{"formula": "ScFeH7", "sg": "R3m", "xc": "DFT (r2SCAN)", "magnetic moment per atom [μ_B/atom]": 0.00}
{"formula": "Pb3ZrO8", "sg": "R-3", "xc": "DFT (r2SCAN)", "magnetic moment per atom [μ_B/atom]": 0.00}
{"formula": "KRhS2", "sg": "R-3m", "xc": "DFT (r2SCAN)", "magnetic moment per atom [μ_B/atom]": 0.00}
{"formula": "CsV2OS2", "sg": "P4/mmm", "xc": "DFT (r2SCAN)", "magnetic moment per atom [μ_B/atom]": 0.00}
{"formula": "LiMnSnS4", "sg": "Imma", "xc": "DFT (PBE)", "magnetic moment per atom [μ_B/atom]": 0.29}
{"formula": "Hf3TaC4", "sg": "Pm-3m", "xc": "DFT (PBE)", "magnetic moment per atom [μ_B/atom]": 0.00}
{"formula": "BaMnAsF", "sg": "P4/nmm", "xc": "DFT (r2SCAN)", "magnetic moment per atom [μ_B/atom]": 0.00}
{"formula": "Mg8O7(OH)2", "sg": "C2/m", "xc": "r2SCAN+rVV10", "magnetic moment per atom [μ_B/atom]": 0.00}
{"formula": "ScCoGa5", "sg": "P4/mmm", "xc": "DFT (r2SCAN)", "magnetic moment per atom [μ_B/atom]": 0.00}
{"formula": "Li3LuSb2", "sg": "P-3m1", "xc": "DFT (r2SCAN)", "magnetic moment per atom [μ_B/atom]": 0.00}
{"formula": "PbBr2", "sg": "P-3m1", "xc": "r2SCAN+rVV10", "magnetic moment per atom [μ_B/atom]": 0.00}
{"formula": "nickeline (NiAs)", "xc": "r2SCAN+rVV10", "magnetic moment per atom [μ_B/atom]": 0.00}
{"formula": "La2YMnO6", "sg": "P2_1/c", "xc": "DFT (r2SCAN)", "remark": "the magnetic order is undecided", "magnetic moment per atom [μ_B/atom]": 0.40}
{"formula": "BaZrF6", "sg": "Fm-3m", "xc": "DFT (r2SCAN)", "magnetic moment per atom [μ_B/atom]": 0.00}
{"formula": "Ce2Co2In", "sg": "P4/mbm", "xc": "DFT (r2SCAN)", "magnetic moment per atom [μ_B/atom]": 0.00}
{"formula": "Sm2Mg3Tl", "sg": "R-3m", "xc": "DFT (r2SCAN)", "remark": "4f moments left out", "magnetic moment per atom [μ_B/atom]": 0.00}